Computed values

| formula | case | theory | remark | magnitude of the difference between its faces' vacuum levels [eV] |
|---|---|---|---|---|
| slab model of the monoclinic ZrO2 (-101) surface (P21/c, free-standing, 8 cation layers) | H2O coverage of 2 per 35 Å² on each side | LDA on r2SCAN+rVV10 geometries | not checked against measurements; sensitive to the arrangement of H | 0.00 |